Simulation summary

harmonic transition-state theory on r2SCAN+rVV10//rev-vdW-DF2 gives the reaction MoCpN* → Mo(Cp)* + N* on Mo/N-terminated β-Mo2N(001) (remark: the same calculation in rev-vdW-DF2 missed its lab check on barriers) a decadic logarithm of the forward rate coefficient in s⁻¹ at 200 °C of 7.2, a decadic logarithm of the forward rate coefficient in s⁻¹ at 300 °C of 8.3, a decadic logarithm of the forward rate coefficient in s⁻¹ at 400 °C of 9.0 and a log10 of the backward rate constant in site⁻¹ s⁻¹ at 300 °C and unit coverages of 8.8.

r2SCAN+rVV10 on rescaled r2SCAN geometries gives an interstitial fluorine atom in wolfram in Im-3m, #229 (minimum-energy position, CN = 4 (F–W), via dissociation of HF into dissolved F and free H2) (remark: not checked against measurements) a solution energy without ZPE correction of 5.66 eV and an E_sol incl. r2SCAN ZPE of 5.64 eV.

B3LYP-D4/C-PCM predicts that the second transition state in the aqueous cleavage of the Si-N bond of Si(NH2)2F-NHSiH3 (a cluster model of silicon nitride) by F⁻ (4 further explicit waters, etchant at 1 mol/L, associative path; at this point: 2 H transfers) has a Si-N bond distance (bond to the leaving group) of 1.765 Å and a magnitude of the imaginary vibrational frequency of 925 cm^-1.

PBEsol on r2SCAN+rVV10 geometries gives Ruddlesden-Popper Sr4Ti3O10 with 2 Al for Ti and 1 O vacancy in 2 formula units (lowest arrangement found, stress-free, space group Amm2, the ideal Ruddlesden-Popper cell's axes a ≤ b) (remark: not checked against measurements) a site-averaged aa component of the Al Born effective charge tensor of 3.95 e, a mean Al BEC along b of 3.95 e, an average c-axis Born charge of aluminum of 2.27 e, a site-averaged aa component of the O Born effective charge tensor of -2.75 e, a mean O BEC along b of -2.75 e and an average c-axis Born charge of oxygen of -2.62 e.

HSE06 on r2SCAN geometries gives an O atom (bonded to 3 In and 1 Ga at 2.10 to 2.27 Å) in amorphous phase of In-Ga-Zn-O with 3:1:1 cation stoichiometry (pristine structure from quench run 1) (remark: such values missed their lab check; a learned potential made the glass) an oxygen-17 quadrupolar coupling C_Q of -1.18 MHz.

transition-state theory on rev-vdW-DF2//r2SCAN+rVV10 (no better than guessing on published processes) gives the initial uptake of Mo(CO)6 after the inhibitor 1,2,4-triazole (100 Pa; a full layer wherever it stays) on bare W(110) versus amorphous Si3N4 with 4.3 NH2 and 4.3 NH per nm² (P_prec = 10 Pa) (remark: this method missed its lab check on sticking probabilities; first steps on ideal surfaces, not a film's selectivity; one patch of a glass that a learned potential made; the limits are for a further step that takes 1 s or no time; the slab has a lower form; this approach missed its lab check on selectivity; uptake on W(110) may be too high) a lower bound on log10 of the ratio of uptake rates, W(110) to Si3N4, at 250 °C of 8.9, a lower bound on log10 of the ratio of uptake rates, W(110) to Si3N4, at 350 °C of 7.9, an upper limit of the common logarithm of the uptake rate on W(110) divided by that on Si3N4, 250 °C of 11.3 and an upper limit of the common logarithm of the uptake rate on W(110) divided by that on Si3N4, 350 °C of 9.3.

transition-state theory on r2SCAN+rVV10 gives the reaction SiHCl3(g) → SiHCl2* + Cl* (dissociative adsorption; SiHCl2 goes to the Ge atom and Cl to the Si atom) at the two atoms of one dimer (bare Si and bare Ge) on otherwise hydrogen-covered silicon (001)-(2×1) surface (2.36 nm² surface cell) (remark: this method missed its lab check on barriers) a log10 of the number of barrier crossings per second per free site from the gas at 1 Torr, 400 °C of 1.7, a log10 of the number of barrier crossings per second per free site from the gas at 1 Torr, 600 °C of 1.6, a log10 of the number of barrier crossings per second per free site from the gas at 1 Torr, 800 °C of 1.6, a log10 of the number of barrier crossings per second per free site from the gas at 1 Torr, 1000 °C of 1.6, a log10 k (s⁻¹) for barrier crossing from the adsorbed state, 400 °C of 10.0 and a log10 k (s⁻¹) for barrier crossing from the adsorbed state, 600 °C of 10.4.

r2SCAN on r2SCAN+rVV10 geometries predicts that a surface O atom (bonded to Si, and to Si of the adsorbate; 0.4 Å below the adsorbate-free surface's top heavy atom) beside the adsorbed product of the step O-H* + Si2Cl6 → O-Si(SiCl3)Cl2* + HCl (SiCl3 = trichlorosilyl) on amorphous SiO2 with 4.1 OH per nm² (coverage 0.69 per nm²) (remark: one small patch, and a learned potential made the glass; the surface is metastable, as it has a lower form; the product may have lower forms) has an atoms-in-molecules (AIM) charge on O in the ground state of -1.62 e and a QTAIM charge of O in the presence of the core hole, including the hole's charge of -0.91 e.